Computed values

Compound; Symmetry; System; Method; Result
GaV5C2; Amm2; without spin polarization; r²SCAN; average volume per atom 11.6 Å3/atom
KMgH3 (potassium magnesium hydride); Pm-3m; -; r²SCAN; K0 38 GPa
Y2CaO; R-3m; -; GGA-PBEsol; K0 52 GPa
HgSH; P21/c; -; DD-RSH-CAM with spin-orbit coupling; calculated excess of the smallest direct bandgap over the fundamental bandgap at the DD-RSH-CAM level 0.26 eV